formula; space group; case; functional; remark; result
Co₂Ru₅; R3̄m, rhombohedral; Ni-for-Ru substitution (NiRu) (site 3 of 3), doped with 5% nickel; GGA-PBEsol; -; "lattice constant a 2.626 Å; lattice constant c 44.24 Å; mean distance from the doped site to its 12 nearest neighbours 2.642 Å; change in volume per atom -0.798 %"
(100) NiNbSi₂ surface; P4/nmm, tetragonal; t_film = 7.1 Å; GGA-PBEsol; -; work function 4.67 eV
W2VReS8; Pmm2; neutral S interstitial, 24-atom cell; HSE12; doubtful: the cells may differ in a second way, such as a distortion that only some of them made, so their differences needn't come from the stated change; "theoretical widest gap near the Fermi level 0.507 eV; theoretical gap between filled and empty levels 0.507 eV"
(110) TaCrC₂ surface; P4/mmm, tetragonal; t_film = 8.6 Å; HSE; doubtful: it includes the strain energy of another functional's geometry; surface energy 2.02 J/m2
Pt; -; (111) film, ~9 Å thick, outermost Pt replaced by Co; LDA; -; net moment 1.14 μB/atom
Ga₄La₃; Immm, orthorhombic; -; HSE; -; volume 26.5 Å³/atom
TiAl2; Cmmm; Si substituting for Al (site 1 of 3), 1 in 24; PET-MAD-S 1.6 (machine-learned potential); -; substitution energy -0.03 eV
In₂Au₅; C2/c, monoclinic; -; r²SCAN; -; density of states within about 0.4 eV of the Fermi level 0.267 states/eV per atom